Computed values

r2SCAN ΔSCF on r2SCAN+rVV10 geometries gives a surface Al atom (bonded to 5 O, and to S of the adsorbate; 0.2 Å below the adsorbate-free surface's top heavy atom) beside intact adsorbed EtSH on clean (1-102)-oriented α-Al$_{2}$O$_{3}$ surface (surface concentration Γ = 0.82 nm⁻²) (remark: its lab check passed, but had no case like this; at best metastable, as a reacted form is lower) a core-level Al 2p3/2 binding-energy shift (relative to the substrate's own line) of -0.03 eV, an initial-state part of the Al 2p3/2 shift (relative to the substrate's own line) of -0.02 eV and a final-state (screening) part of the Al 2p3/2 shift (relative to the substrate's own line) of -0.01 eV.